DFT (LDA) run on monoclinic Ba2Bi2O5 (#14) finished: volume = 17.6 Å³/atom
PET-OMat-S (machine-learned potential) run on rhombohedral Hg5Se4Te (#160) finished: volume = 32.0 Å³/atom